{"compound": "indium phosphide (InP)", "system": "C–Se defect pair (C_P–Se_P), charge 0, atom: Se with 4 In at 2.71 to 2.80 Å, part of the defect", "method": "PBEsol ΔSCF on r2SCAN geometries", "remark": "such values missed their lab check, which had only other elements; one k-point can split like atoms by about 0.3 eV", "ΔE_B(Se 3d) relative to Se_P (q = +1) [eV]": -0.30}
{"compound": "Zn2SnO4 (P4122) with Mo replacing 12.5% of the Sn atoms, i.e. 1.5×10²¹ Mo atoms per cm³", "system": "regularly spaced neutral dopants, constrained to the pristine r2SCAN cell, no SO coupling", "method": "LAK on r2SCAN geometries", "remark": "not checked against measurements", "ε̄_d(maj) − E_V of the Mo d level in the conduction band, majority spin [eV]": 2.78, "bottom of the majority-spin Mo d level in the conduction band, above the valence band edge [eV]": 2.74, "majority-spin Mo d band top in the conduction band, referenced to the valence band maximum [eV]": 2.88, "occupation of the Mo d level in the conduction band in the majority-spin channel [%]": 0.0, "molybdenum share of the majority-spin Mo d band in the conduction band [%]": 75}
{"compound": "NH2/NH-terminated β-Si3N4(0001) (6.0 NH2 nm⁻², 6.0 NH nm⁻²)", "system": "band of the wag of NH2 bonded to two Si (one mode per cell) at the reacting site after the step N-H* + MoF6 → N-MoF5* + HF, 1.5 nm² surface cell", "method": "PBEsol", "remark": "not checked against measurements; other bonds also changed, which the equation doesn't show; the product may have lower forms", "absolute IR intensity A per cell (E-field perpendicular to the surface) [km/mol]": 11}
{"compound": "MgZn7Se8", "space_group": "F-43m", "system": "Ru on Mg's site, an ordered alloy, with the pure elements as reservoirs", "method": "rev-vdW-DF2 with HSE06 band edges", "remark": "not checked against measurements", "midgap formation energy [eV]": 4.51, "defect charge state q (E_F at midgap) [e]": 1}
{"compound": "elementary step CH3CH2OH* → CH3CH2O* + H* on CH2CHCH2-covered Ir(111) with 2.9 preadsorbed CH2CHCH2 per nm²", "system": "supercell area of 1.03 nm²", "method": "optB88-vdW//rev-vdW-DF2", "remark": "not checked against measurements; the layer rearranges into a higher form than its reference, and a lower one may exist", "reaction energy at infinite separation of the adsorbed species [eV]": 0.07}
{"compound": "AlN(10-10) (clean surface)", "system": "C atom (in C2H6N; bonded to 3 H and N; C-N 1.42 Å) of reacted HfCp(NMe2)3 (split into C9H17HfN2 (on Al and N) and C2H6N (on Al)), adsorbate coverage of 0.59 per nm²", "method": "r2SCAN ΔSCF on r2SCAN+rVV10 geometries", "remark": "its lab check passed, but had no case like this; other products may be lower", "E_B(C 1s) (adsorbate-free surface E_vac = 0, calibrated to one experimental line) [eV]": 290.46}
{"compound": "α-alumina", "system": "Hf–N defect pair (Hf_Al–N_O), lowest-energy configuration for each charge state", "method": "r2SCAN", "remark": "not checked against measurements", "trace of the relaxation volume tensor for q = -1, E_F at the VBM [Å³]": 14.3, "defect relaxation volume in charge state -1 at E_F = E_CBM [Å³]": 6.4}
{"compound": "baddeleyite-type hafnium oxide", "system": "Sc–Ta defect pair (Sc_Hf–Ta_Hf), charge -1, spin 1/2, about C1 symmetry, nucleus: Sc with 7 O at 2.06 to 2.34 Å, part of the defect, 3.25 Å from the atom with the most spin", "method": "r2SCAN on HSE06 geometries", "remark": "not checked against measurements", "nuclear quadrupole coupling constant of ⁴⁵Sc [MHz]": -8.47}
{"compound": "YAl3N4", "space_group": "Cm, no. 8", "system": "Re dopant on an Al site (Re_Al), ordered compound, not a random alloy, Wyckoff site 2a, 4 × N at d_avg = 1.96 Å", "method": "r2SCAN", "net atomic charge of Re from Bader analysis, defect charge state +4 [e]": 2.28, "net atomic charge of Re from Bader analysis, defect charge state +3 [e]": 2.03, "net atomic charge of Re from Bader analysis, defect charge state +2 [e]": 1.78, "net atomic charge of Re from Bader analysis, defect charge state +1 [e]": 1.48, "net atomic charge of Re from Bader analysis, defect charge state 0 [e]": 1.06, "net atomic charge of Re from Bader analysis, defect charge state -1 [e]": 0.69}
{"compound": "amorphous multicomponent oxide with In, Ga and Zn cations in a mole ratio of 3:2:1", "system": "O atom (neighbours Ga at 1.83 Å (which has 5 O), In at 2.07 Å (5 O), In at 2.13 Å (6 O)), defect-free, melt-quenched sample 7, broadened by 1 eV, energy scale aligned to the experimental peak of ZnO", "method": "r2SCAN with a full core hole", "remark": "such values missed their lab check; a learned potential made the glass", "O K-edge onset energy (σ = 0.25 Mb) [eV]": 531.67, "O K-edge absorption centroid position in the 528–548 eV window [eV]": 538.61, "X-ray absorption peak energy E_p (O K edge, 1st of 3 peaks) [eV]": 534.4, "absorption peak position E_peak at the O K edge (peak 2 of 3) [eV]": 537.9, "O K-edge absorption peak energy (3rd of 3 peaks) [eV]": 544.4}
{"compound": "interstitial H in amorphous In-Zn-O with an In/Zn atomic ratio of 2/1", "system": "structure 4, 168 atoms per cell", "method": "HSE06 (relaxed in HSE06) + transition-state theory with r2SCAN prefactors", "remark": "a learned potential made the glass; the activation energy is too high, to judge by measurements", "activation energy of the defect diffusion coefficient, charge +1, 100–400 °C [eV]": 1.14, "lg(D_0 / cm² s⁻¹), charge state +1, Arrhenius fit over 100–400 °C": -2.1}
{"compound": "amorphous Ga-Zn oxide (Ga:Zn = 5:1)", "system": "O atom (bonded to 2 Ga and 1 Zn; 3.61 Å from the defect) at an O vacancy (charge 0; the missing O was bonded to 3 Ga; nearest metals Ga at 1.5 Å, Ga at 1.7 Å, Ga at 2.4 Å, Ga at 3.1 Å and Ga at 3.4 Å)", "method": "r2SCAN", "remark": "not checked against measurements; a learned potential made the glass; with the core hole its sign may differ", "initial-state chemical shift of the O 1s binding energy from its mean in the defect-free film [eV]": 0.20, "initial-state O 1s core-level binding energy shift relative to the same atom in the defect-free structure [eV]": 0.06}
{"compound": "gaseous NHMe", "system": "name: methylaminyl radical", "method": "binary-encounter-Bethe (BEB) theory on Hartree-Fock orbitals with an ωB97M-V threshold", "remark": "not checked against measurements; its ionization threshold is unsure", "k_ion (Maxwellian electrons, k_BT = 2 eV) [m³/s]": 7.4e-17}
{"compound": "(2×1)-reconstructed Si(100) surface with each dimer atom capped by one Cl", "system": "S atom (in F2S, which has no bond to the surface; bonded to 2 F) of reacted SF4 (split into F2S (with no bond to the surface) and 2 × F (on Si)), adsorbate coverage of 0.85 per nm²", "method": "HSE06 ΔSCF on r2SCAN+rVV10 geometries", "remark": "its lab check passed, but had no case like this; other products may be lower; less sure, as electrons probably drifted into a level that the hole pulls down", "E_B(S 2p3/2) (adsorbate-free surface E_vac = 0, calibrated to one experimental line) [eV]": 171.76}
{"compound": "Ru(CH3C(O)CHC(CH2)O)(acac)(CO)2 adsorbed on Ru(0001) precovered with 15.7 Si per nm²", "system": "1.59 nm² cell, acac: acetylacetonate", "method": "rev-vdW-DF2", "remark": "this method missed its lab check on clean surfaces; an adsorbed state may be short-lived; the search may have missed a lower arrangement of the layer; the clean surface was searched harder than the layer", "ΔE_ads relative to the clean surface (positive = weaker adsorption) [eV]": 1.09}
{"compound": "Co", "space_group": "Fm-3m", "system": "Ar trapped at a vacancy, ferromagnetic, Ar next to 12 Co", "method": "RPBE", "d_min(Ar-Co) [Å]": 2.67, "off-centre distance of argon from the closest ideal cobalt site (vacated) [Å]": 0.00}
{"compound": "H3PO4-induced rupture of the Si-O linkage in the Si(CF3)(OH)2-OSiH3 cluster (a model of a low-k film or a silane monolayer) in aqueous solution", "system": "3 additional explicit water molecules, 1 M etchant, associative mechanism", "method": "ωB97M-V/SMD//B3LYP-D4", "remark": "this method missed its lab check", "electronic energy change from the isolated reactants to the product complex [kJ/mol]": -43.2}
{"compound": "Al,Gd-codoped polar orthorhombic (Pca2_1) HfO2 with Al on 6.25% and Gd on 6.25% of the cation sites and compensating vacancies on 3.12% of the O sites", "system": "stress-free, one Hf28Al2Gd2O62 SQS, most favourable unconstrained ferroelectric reversal path identified in a cell of 32 f.u.", "method": "r2SCAN+rVV10", "remark": "not checked against measurements; the polar phase is strongly distorted; the saddle is unconfirmed", "energy barrier for polarization reversal [meV per formula unit]": 28.7}
{"compound": "amorphous SiO2 surface with 4.1 OH groups per nm²", "system": "band of the Si-O stretch of OH bonded to Si (mixed with the Si-O stretch of O bonded to Hf and Si; the higher in wavenumber of 2 such; one mode per cell) at the reacting site after the step O-H* + O-HfI3* → (O)2HfI2* + HI (earlier: HfI4 binds at O-H and loses I as HI), 1.5 nm² surface cell", "method": "rev-vdW-DF2", "remark": "such values missed their lab check in r2SCAN+rVV10; one small patch, and a learned potential made the glass; the product may have lower forms", "wave number (harmonic) [cm-1]": 1000}
{"compound": "boron nitride (BN)", "space_group": "F-43m, no. 216", "system": "O–vacancy defect pair (O_N–V_B), charge 0, spin 1, about C3v symmetry, nucleus: B with 4 N at 1.52 to 1.58 Å, 1.52 Å from the atom with the most spin, mean of 6 alike", "method": "r2SCAN on HSE06 geometries", "remark": "in a test radical the isotropic part was over 25% off the all-electron value", "isotropic ¹¹B hyperfine coupling constant [MHz]": -8.55, "axial part b of the boron-11 hyperfine tensor (where A∥ = a + 2b) [MHz]": 1.37}
{"compound": "RuO2/o-Hf0.5Zr0.5O2/RuO2 stack in short circuit ((001)-oriented Pca2_1 film, O-terminated (100) electrodes)", "system": "8 cation planes thick, ordered alloy, rutile RuO2 strained to fit the film, abrupt single-domain model, polarization counted from cubic fluorite, with 1/2 H added for each outermost cation at its top interface, polarized away from the top interface, planes counted from the interface that the polarization points away from", "method": "r2SCAN+rVV10", "remark": "not checked against measurements", "layer-averaged cation Bader charge (cation layer 1) [e]": 2.66, "layer-averaged cation Bader charge (cation layer 2) [e]": 2.67, "layer-averaged cation Bader charge (cation layer 3) [e]": 2.67, "layer-averaged cation Bader charge (cation layer 4) [e]": 2.67, "layer-averaged cation Bader charge (cation layer 5) [e]": 2.67, "layer-averaged cation Bader charge (cation layer 6) [e]": 2.67}
{"compound": "decomposition of adsorbed CH3OH to adsorbed CH3 and adsorbed OH on Mo(110) with 8.0 preadsorbed O atoms per nm²", "system": "supercell area of 1.12 nm²", "method": "optB88-vdW//rev-vdW-DF2", "remark": "the same calculation in rev-vdW-DF2 missed its lab check on clean surfaces' barriers; any barrier to entering the layer is left out", "transition-state energy relative to the gas-phase reactant [eV]": 0.16}
{"compound": "Ti2N", "space_group": "P42/mnm", "system": "Y migration by the vacancy mechanism, on Ti's site, paired with a vacancy of Ti", "method": "PBEsol on r2SCAN geometries", "remark": "not checked against measurements", "solute–vacancy binding enthalpy at 0 K (positive when the pair is bound) [eV]": 0.37}
{"compound": "amorphous multicomponent oxide with In, Ga and Zn cations in a mole ratio of 1:3:6", "system": "Zn atom (bonded to 4 O; 2.81 Å from the defect) at an O vacancy holding one H (charge +1; as H on metal; the missing O was bonded to 1 Ga and 3 Zn; nearest metals Ga at 1.8 Å, Zn at 2.0 Å, Zn at 2.3 Å, Zn at 2.8 Å and Ga at 3.4 Å)", "method": "HSE06 on r2SCAN geometries", "remark": "such values missed their lab check; a learned potential made the glass", "C_Q(⁶⁷Zn) [MHz]": 30.1}